Computed values

## CsPbBr2Cl in P4/mmm, No. 123
DFT-LDA results
remark: doubtful: it includes the strain energy of another functional's geometry
ΔH_mix relative to CsPbBr3 (Pm-3m) and CsPbCl3 (Pm-3m): 1.033 meV/atom